DFT results

Mg3NiO4 (Pm-3m) | r2SCAN+DMFT at 600 K | magnetic-ion contribution to the states at the poorer edge of that gap: 41 %
K3MgCo2F9 (P4/mmm) | PBEsol+DMFT at 600 K | magnetic-ion contribution to the states at the poorer edge of that gap: 97 %
wolframite NiWO4 | r2SCAN+DMFT at 600 K | magnetic-ion contribution to the states at the poorer edge of that gap: 7 %
Fe2O(SO4)2 (C2/m) | PBEsol+DMFT at 600 K | magnetic-ion contribution to the states at the poorer edge of that gap: 43 %
Mn3OF5 (C2/m) | PBEsol+DMFT at 600 K | magnetic-ion contribution to the states at the poorer edge of that gap: 74 %